Calculated properties

Within r2SCAN meta-GGA, the (101̄2) facet of RuFe₃Lu₂ (P6₃/mmc, hexagonal) is found to have a work function of 3.19 eV.

lithium gallium hydride (LiGaH₄) (Pnma, orthorhombic) was studied in r2SCAN meta-GGA, where its computed band gap equals 5.66 eV.

WRuO₄N (Cmmm, orthorhombic) was studied in r²SCAN+rVV10, where its formation energy equals -1.31 eV/atom.

InCu₃O₆ (P3̄m1, trigonal) was studied in r2SCAN meta-GGA, where its magnetic moment equals 0.00 μB/atom.

Within r2SCAN meta-GGA, Ti15CrAl16 (P4/mmm) is found to have a formation energy of -0.42 eV/atom.

Within the RPA on the volume (on r²SCAN's orbitals), CoAlB₃O₈H (Fmm2, orthorhombic) is found to have a volume by the RPA of 7.12 Å³ per atom.

Within r2SCAN meta-GGA, AlBeLiO₃ (R3m, rhombohedral) is found to have a shear modulus of 130 GPa and a Young's modulus of 311 GPa.

Os₂NiO₆ (P4₂/mnm, tetragonal) was studied in r²SCAN+U, where its gain of a non-collinear order over the lowest collinear one equals 1.6 meV per magnetic atom, its gain of a non-collinear order with the crystal held equals 2.1 meV per magnetic atom, its gain of a non-coplanar order over the lowest flat or collinear one equals 0.0 meV per magnetic atom, its gain of the lowest order found, collinear or not, over the try's own equals 1.6 meV per magnetic atom, its angle between the nearest spins that lie on no one line equals 97 ° and its net moment per magnetic atom with spins free to turn equals 0.45 μB.